[rMS-RPBEl] Sr3MnN3 (Cmcm): max. atomic spin moment ms = 1.748 Bohr magnetons
[MS1] Fe4MnHf5 (P4/mmm) (remark: doubtful): max. atomic spin moment ms = 0.003 Bohr magnetons
[HSE12s] HgMnRb2Cl6 (11-20) (R-3), film thickness 10.9 Å (remark: not the ground state): max. atomic spin moment ms = 4.612 Bohr magnetons
[HSE06] wolframite-type WMgO4, substitutional Y on the Mg site, 1-in-4 replacement (remark: doubtful: differences from other cells or methods may come from unequal k-meshes, smearings or other settings): max. atomic spin moment ms = 0.425 Bohr magnetons
[rev-vdW-DF2] MnNaRb2H6 (11-20) (P-3m1), film thickness 11.9 Å: max. atomic spin moment ms = 2.169 Bohr magnetons
[LDA] Zn3Pd2Ti (110) (P4mm), film thickness 9.0 Å: max. atomic spin moment ms = 0.003 Bohr magnetons
[OFR2] MnHf2Ba3O9 (P-3m1): max. atomic spin moment ms = 2.678 Bohr magnetons
[PBEsol] SmOF (Pnma), (010) surface, 7.4 Å film: max. atomic spin moment ms = 4.936 Bohr magnetons
[PBEsol] WZrMn2O8 (Cmmm) (remark: not the ground state): max. atomic spin moment ms = 3.304 Bohr magnetons
[r2SCAN] CaIn2SnO6 (R3), neutral In vacancy (site 1 of 2), 30-atom cell (remark: doubtful: the cell, or its vacuum, may be too small for this result): max. atomic spin moment ms = 0.827 Bohr magnetons
[r2SCAN] VTa2O6 (010) (C2/m), film thickness 7.4 Å: max. atomic spin moment ms = 2.346 Bohr magnetons
[PBEsol] AgScRb2F6 (Fm-3m), neutral Rb-site vacancy, supercell of 30 atoms (remark: doubtful): max. atomic spin moment ms = 0.282 Bohr magnetons
[r2SCAN] hexagonal InGaO3 (P63/mmc), Ru substituting for Ga, 1 in 6 (remark: doubtful): max. atomic spin moment ms = 1.958 Bohr magnetons
[HSE12] WCrN2 (Cm): max. atomic spin moment ms = 3.041 Bohr magnetons
[r2SCAN+rVV10] Cd2MnHgTe4 (Pmm2): max. atomic spin moment ms = 4.473 Bohr magnetons
[HSE06] W2InCuO8 (P2), neutral W self-interstitial, supercell of 24 atoms (remark: doubtful: differences from other cells or methods may come from unequal k-meshes, smearings or other settings): max. atomic spin moment ms = 1.002 Bohr magnetons
[r2SCAN] Bi2AgRuO6 (R3): max. atomic spin moment ms = 1.643 Bohr magnetons
[MS0] K2MnH6 (Fm-3m): max. atomic spin moment ms = 3.010 Bohr magnetons
[r2SCAN+rVV10] Cr2FeSe4 (C2/m): max. atomic spin moment ms = 3.463 Bohr magnetons [experimental value: ordered moment = 3.4 μB (monoclinic, for Fe, neutron diffraction)]
[HISS] Fe2P2O7, (010)-cut slab, roughly 12 Å in thickness, outermost Fe sites occupied by Sn: max. atomic spin moment ms = 3.619 Bohr magnetons
[MGGAC] Mn2GeSe4 (101) (I-42m), film thickness 15.2 Å (remark: not the ground state): max. atomic spin moment ms = 4.508 Bohr magnetons
[GAM] Fe4Ti3P4 (Immm), substitutional Mn on the Ti site (6-fold site), 1-in-9 replacement (remark: doubtful): max. atomic spin moment ms = 3.826 Bohr magnetons
[HSE06] TiCsTe2 (C2/c): max. atomic spin moment ms = 1.000 Bohr magnetons
[HSE06] Os2KCsF12 (R-3m): max. atomic spin moment ms = 1.484 Bohr magnetons, median of the optical transition energies = 11.18 eV
[LDA+U] Ni2LiIO6 (R3), neutral I antisite on the Li site, supercell of 40 atoms: max. atomic spin moment ms = 1.721 Bohr magnetons
[LMBJ] MnLi2F5 (C2/c): max. atomic spin moment ms = 3.660 Bohr magnetons
[BEEF-vdW] LiSc2NbO6 (R3), Mo substituting for Nb, 1 in 4 (remark: doubtful: differences from other cells or methods may come from unequal k-meshes, smearings or other settings): max. atomic spin moment ms = 0.687 Bohr magnetons
[r2SCAN+rVV10] SnZrHf2Se8 (P3m1), substitutional In on the Sn site, 1-in-4 replacement: max. atomic spin moment ms = 0.118 Bohr magnetons
[HSE06] FePtO3 (Cmmm): max. atomic spin moment ms = 3.716 Bohr magnetons
[PBEsol] SrMn2F6 (C2/m), (010) surface, 8.1 Å film (remark: not the ground state): max. atomic spin moment ms = 4.304 Bohr magnetons
[r2SCAN] ReRb2Br6 (Fm-3m), neutral Re-site vacancy, supercell of 36 atoms (remark: not the ground state): max. atomic spin moment ms = 1.974 Bohr magnetons
[mBJ] Li5CrCl8 (Cmmm): max. atomic spin moment ms = 2.759 Bohr magnetons